DFT results

With r2SCAN+rVV10, we obtain for a surface Mo atom (bonded to 10 Mo, and to Cl of the adsorbate; 1.2 Å below the adsorbate-free surface's top heavy atom) beside reacted BCl3 (split into BCl2 (on Mo and O) and Cl (on Mo)) on Mo(110)-(2×1) with 0.5 ML of O in threefold hollow sites (θ = 0.89 nm⁻²) (remark: other products may be lower) a shortest bond length Mo-Mo of 2.55 Å, a longest bond length Mo-Mo of 3.22 Å and a bond length Mo-Cl (to the adsorbate) of 2.65 Å.